Compound & Symmetry & System & Theory & Remark & Result \\
\hline
the gas-phase reaction SeH(NEt2) → Se + HNEt2 & - & - & transition-state theory on ωB97M-V//PBE0-D3(BJ) & not checked against measurements; the products need a change of spin & log10(k∞/s⁻¹) at 200 °C -2.3; log10(k∞/s⁻¹) at 300 °C 0.4; log10(k∞/s⁻¹) at 400 °C 2.4 \\
O₂ adsorbed on the Ir(111) surface with 3.1 preadsorbed acetylacetonate ligands per nm² & - & 1.61 nm² cell, acac: acetylacetonate & rev-vdW-DF2 & the layer rearranges into a lower form than its reference; an adsorbed state may be short-lived; the layer has a lower arrangement that the search missed; the search may have missed a lower arrangement of the layer & net atoms-in-molecules (AIM) charge of the adsorbate -0.80 e; ΔWF on adsorption 0.10 eV; top harmonic vibrational frequency of the adsorbed species 616 cm^-1 \\
diamond cubic Si & Fd-3m & interstitial N, charge +1, atom: N with 3 Si at 1.70 to 1.78 Å, part of the defect & PBEsol ΔSCF on r2SCAN geometries & such values missed their lab check; one k-point can split like atoms by about 0.3 eV & N 1s core-level binding energy shift relative to substitutional N on the Si site in charge state -1 0.50 eV \\
gas-phase ligand exchange NbH3Cp2 + Al(CH3)3 → NbH2(CH3)Cp2 + AlH(CH3)2 & - & - & transition-state theory with Eckart tunneling on PW6B95-D3(BJ)//ωB97X-D3(BJ) & not checked against measurements & log10(k_∞/cm³ molecule⁻¹ s⁻¹) at 100 °C -29.4; log10(k_∞/cm³ molecule⁻¹ s⁻¹) at 200 °C -26.5; log10(k_∞/cm³ molecule⁻¹ s⁻¹) at 300 °C -24.5; log10(k_∞/cm³ molecule⁻¹ s⁻¹) at 400 °C -23.1 \\
amorphous indium gallium zinc oxide with an atomic ratio of In:Ga:Zn = 5:1:3 & - & O atom (neighbours Ga at 1.84 Å (which has 4 O), In at 2.09 Å (5 O), In at 2.14 Å (6 O)), quenched structure 2, no defects & LAK ΔSCF on r2SCAN geometries & not checked against measurements; a learned potential made the glass & ΔE_B(O 1s) with respect to the pristine-film O average 0.34 eV \\
gas-phase dissociation RhCp(py) → RhCp + pyridine & - & py: pyridine & B2GP-PLYP-D3(BJ)//ωB97X-D3(BJ) & not checked against measurements & dissociation energy at 0 K 2.57 eV \\
4H-carborundum & P6₃mc, hexagonal & molybdenum substituting for silicon, 4H, Si(k) site, neutral charge state, 2 unpaired electrons, defect concentration 1×10²⁰ cm⁻³ & r2SCAN + T-matrix and Boltzmann transport & this method missed its lab check; leaves out scattering by the defect's spin or reorientation & in-plane (⊥ c) lattice thermal conductivity at 300 K 179 W/(m·K); lattice thermal conductivity along the c axis at 300 K 154 W/(m·K) \\
1st intermediate of Y-O cleavage by aq. HF₂⁻ (YCl₂(H₂O)-OY(OH)₂(H₂O), cluster model for Y₂O₃) & - & 3 further explicit waters, etchant at 1 mol/L, a path on which the metal first binds the new group; at this point: with the bond whole and a new group other than water on the metal & B3LYP-D4/C-PCM & - & Y-O bond distance (bond to the leaving group) 2.270 Å; Y–F bond distance (new bond) 2.123 Å; ∠(new ligand–central atom–leaving group) 100 degrees \\
clean NiSi(010) (Pnma setting, b the shortest axis) & - & Cl atom (bonded to Si of the surface) of reacted SiMe3Cl (split into C3H9Si (on Si) and Cl (on Si)), surface concentration Γ = 0.89 nm⁻² & RPBE ΔSCF on r2SCAN+rVV10 geometries & not checked against measurements; the thin slab distorts; the surface is metastable, as it has a lower form; other products may be lower & core-level Cl 2p3/2 binding-energy shift (relative to Cl bonded to Si in gaseous SiMe3Cl, after adding the adsorbate-free surface's work function) -2.04 eV \\
gas-phase dissociation (SiMe2OMe)2O⁺ (rearranged) → CH3OSi(CH3)OSi(CH3)2OCH3⁺ (rearranged) + CH3 & - & parent molecule: 1,3-dimethoxytetramethyldisiloxane & ωB97M-V//ωB97X-D3(BJ) & not checked against measurements & E_diss at 0 K 0.24 eV \\
reaction HCOOH* → HCO* + OH* on Ru(10-15) precovered with 0.6 cymene per nm² & - & 1.69 nm² cell, cymene: p-cymene & harmonic transition-state theory on RPBE//rev-vdW-DF2 & the search may have missed a lower arrangement of the layer & base-10 logarithm of the per-site reverse rate constant in s⁻¹ at 300 °C and unit coverages 1.0 \\
amorphous Ga-Zn-O with Ga:Zn = 5:1 & - & Zn atom (neighbours O at 1.90, 1.93, 2.00 and 2.09 Å; nearest metal Ga at 2.85 Å; 5.06 Å from the defect) at an O vacancy (charge +1; the missing O was bonded to 2 Ga and 1 Zn; nearest metals Ga at 1.7 Å, Ga at 2.5 Å, Zn at 2.8 Å, Ga at 3.4 Å and Ga at 3.6 Å) & HSE06 on r2SCAN geometries & a learned potential made the glass; it may ionize in a larger cell; this form is never the stable one in HSE06 & site-projected s spin magnetisation (PAW sphere) 0.005 electrons; atomic p spin population (PAW sphere) 0.002 electrons; local d spin magnetization in the PAW sphere 0.000 electrons \\
Zr-O bond-breaking reaction in wet etching of Zr silicate by aqueous HF (cluster model Zr(OH)₃-OSi(OH)₃) & - & 3 additional explicit water molecules, 1 M etchant, pathway in which the metal first binds the incoming group & PBE0-D3(BJ)/SMD//B3LYP-D4 & this method missed its lab check; includes the metal's uptake of water; the metal may hold too few waters; forms with a further bridge, which can be much lower, were left out & free energy of the pre-reaction complex with respect to the isolated reactants at 25 °C -35.5 kJ/mol; Gibbs free energy of the first transition state (Zr-F bond formation) relative to the separated reactants at 25 °C 4.0 kJ/mol; Gibbs energy change at 25 °C from the separated reactants to the first intermediate (bond uncleaved, metal bearing a new group other than water) -69.0 kJ/mol; relative Gibbs energy of TS2 (2 H transfers, 25 °C, separated reactants = 0) -24.3 kJ/mol; ΔG(IM2) relative to isolated reactants (bond unbroken, new metal-bound group other than H₂O, T = 25 °C) -31.4 kJ/mol; ΔG‡ for Zr-O bond cleavage via TS3 measured from the separated reactants at 25 °C -20.4 kJ/mol \\
anatase-phase TiO₂ doped with 1 Ti-site and 1 interstitial Zn per 8-formula-unit cell & - & most stable of the configurations tested, unstressed, P1 space group, axes in the ideal anatase setting with a ≤ b & PBEsol on r2SCAN+rVV10 geometries & this method missed its lab check & ion-clamped dielectric constant in the a direction 6.43; ε^∞_bb 6.15; ε_∞ along c 5.93 \\
gas-phase MoF homolysis to Mo and F & - & - & B2GP-PLYP-D3(BJ)//ωB97X-D3(BJ) & not checked against measurements & dissociation energy at 0 K 4.83 eV \\
isolated In atom on suspended single-layer h-BN containing a hexavacancy whose 6 edge atoms are each passivated by one H & - & - & RPBE on r2SCAN+rVV10 geometries & not checked against measurements & trans-sheet penetration energy barrier measured from the as-landed position 1.43 eV \\